Simulation summary

According to PBEsol + Boltzmann transport, Sc3MgRu2 (space group P4/mmm) (remark: the same calculation in r2SCAN missed its lab check) has a ρ_ph along the a axis at 373 K of 17.3 μΩ cm, a phonon-limited electrical resistivity along c at 373 K of 13.4 μΩ cm and an orientationally averaged phonon-limited resistivity at 373 K of 15.8 μΩ cm.
At the r2SCAN + spin-orbit coupling + Boltzmann transport level, the hafnium cobalt silicide HfCo2Si2 (space group I4/mmm) (remark: the same calculation in r2SCAN missed its lab check) shows a ρ_ph along the a axis at 373 K of 24.3 μΩ cm, a phonon-limited electrical resistivity along c at 373 K of 10.0 μΩ cm and an orientationally averaged phonon-limited resistivity at 373 K of 16.5 μΩ cm.
According to r2SCAN + spin-orbit coupling + Boltzmann transport, LaPd2Si2 (space group I4/mmm) (remark: the same calculation in r2SCAN missed its lab check) has a ρ_ph along the a axis at 373 K of 33.1 μΩ cm, a phonon-limited electrical resistivity along c at 373 K of 14.0 μΩ cm and an orientationally averaged phonon-limited resistivity at 373 K of 22.8 μΩ cm.
According to r2SCAN + Boltzmann transport, intermetallic LiPd (space group P-6m2) (remark: this method missed its lab check) has a ρ_ph along the a axis at 373 K of 2.95 μΩ cm, a phonon-limited electrical resistivity along c at 373 K of 12.3 μΩ cm and an orientationally averaged phonon-limited resistivity at 373 K of 3.95 μΩ cm.
At the r2SCAN + spin-orbit coupling + Boltzmann transport level, Pd2B (space group Pnnm) (remark: the same calculation in r2SCAN missed its lab check) shows a ρ_ph along the a axis at 373 K of 13.6 μΩ cm, an electrical resistivity due to phonon scattering at 373 K, current along b of 10.2 μΩ cm, a phonon-limited electrical resistivity along c at 373 K of 29.9 μΩ cm and an orientationally averaged phonon-limited resistivity at 373 K of 14.6 μΩ cm.
At the PBEsol + Boltzmann transport level, CrB-type HfAl (space group Cmcm) (remark: the same calculation in r2SCAN missed its lab check) shows a ρ_ph along the a axis at 373 K of 20.8 μΩ cm, an electrical resistivity due to phonon scattering at 373 K, current along b of 61.9 μΩ cm, a phonon-limited electrical resistivity along c at 373 K of 49.6 μΩ cm and an orientationally averaged phonon-limited resistivity at 373 K of 35.5 μΩ cm.
According to PBEsol + Boltzmann transport, intermetallic Ni3Sn (space group Pmmn) (with b the longer of the a and b axes) (remark: the same calculation in r2SCAN missed its lab check) has a ρ_ph along the a axis at 373 K of 8.40 μΩ cm, an electrical resistivity due to phonon scattering at 373 K, current along b of 11.6 μΩ cm, a phonon-limited electrical resistivity along c at 373 K of 9.33 μΩ cm and an orientationally averaged phonon-limited resistivity at 373 K of 9.61 μΩ cm.
According to PBEsol + Boltzmann transport, intermetallic LuCd2 (space group P6/mmm) (remark: the same calculation in r2SCAN missed its lab check; the phonons aren't converged; the lattice has imaginary phonons at 295 K in one or more functionals) has a ρ_ph along the a axis at 373 K of 22.3 μΩ cm, a phonon-limited electrical resistivity along c at 373 K of 16.7 μΩ cm and an orientationally averaged phonon-limited resistivity at 373 K of 20.1 μΩ cm.
At the PBEsol + Boltzmann transport level, RuSb (space group Pnma) (remark: the same calculation in r2SCAN missed its lab check; the mean free path is too short for Boltzmann transport to be reliable) shows a ρ_ph along the a axis at 373 K of 136 μΩ cm, an electrical resistivity due to phonon scattering at 373 K, current along b of 42.7 μΩ cm, a phonon-limited electrical resistivity along c at 373 K of 94.5 μΩ cm and an orientationally averaged phonon-limited resistivity at 373 K of 72.6 μΩ cm.
According to RPBE + Boltzmann transport, L10 TiGa (remark: the same calculation in r2SCAN missed its lab check) has a ρ_ph along the a axis at 373 K of 18.1 μΩ cm, a phonon-limited electrical resistivity along c at 373 K of 40.0 μΩ cm and an orientationally averaged phonon-limited resistivity at 373 K of 22.1 μΩ cm.
According to PBEsol + Boltzmann transport, the lutetium silicide LuSi (space group Cmcm) (remark: the same calculation in r2SCAN missed its lab check) has a ρ_ph along the a axis at 373 K of 63.6 μΩ cm, an electrical resistivity due to phonon scattering at 373 K, current along b of 38.7 μΩ cm, a phonon-limited electrical resistivity along c at 373 K of 11.9 μΩ cm and an orientationally averaged phonon-limited resistivity at 373 K of 23.9 μΩ cm.
At the RPBE + Boltzmann transport level, FeB-type TiSi (space group Pnma) (remark: the same calculation in r2SCAN missed its lab check) shows a ρ_ph along the a axis at 373 K of 30.2 μΩ cm, an electrical resistivity due to phonon scattering at 373 K, current along b of 30.0 μΩ cm, a phonon-limited electrical resistivity along c at 373 K of 29.2 μΩ cm and an orientationally averaged phonon-limited resistivity at 373 K of 29.8 μΩ cm.